B3LYP predicts that zinc-blende copper(I) fluoride has a V/N of 14.8 Å3/atom.
MS2 gives layered LCO (space group R-3m) a unit-cell edge length a of 2.806 Å and a lattice parameter c of 13.969 Å. As measured, LiCoO2 (R-3m) has a = 2.817, c = 14.059 Å (powder).